DFT results

Compound; Space group; Theory; Result
Al₂TeSe₂; I4₁md; G0W0 from r2SCAN (with r2SCAN's spin-orbit coupling added); "theoretical minimum direct band gap (G0W0+SOC) 4.07 eV; theoretical G0W0+SOC direct–fundamental gap difference 0.06 eV"
pyroxene-type BiGaO₃; -; a search for surface states (r2SCAN); "theoretical extension of empty surface states into the gap from the conduction band edge 0.00 eV; theoretical extent of occupied surface states into the band gap 0.01 eV; theoretical combined extension of occupied and unoccupied surface states into the gap 0.01 eV"
GaAl3N4; Pm; r2SCAN+rVV10; "shear modulus μ 127 GPa; modulus of elasticity 316 GPa"
PbTi₃O₇; P2₁/m; r2SCAN; bulk modulus B0 151 GPa